hexagonal InSn intermetallic (P-6m2, #187)
functional: rMS-RPBEl
density of states within about 0.2 eV of the Fermi energy: 0.532 states/eV per atom
avg. Fermi velocity vF: 12.43 10⁵ m/s

orthorhombic Sr2Cu2Al intermetallic (Immm, #71)
functional: MACE-MPA-0 (machine-learned potential)
Hill-averaged shear modulus GH: 19.30 GPa
Hill Young's modulus EH: 47.99 GPa
Hill-averaged Poisson ratio: 0.243
speed of sound (longitudinal, polycrystalline): 3.667 km s⁻¹
transverse acoustic velocity vT in polycrystalline form: 2.136 km s⁻¹
elastic Debye temperature θD: 238.6 K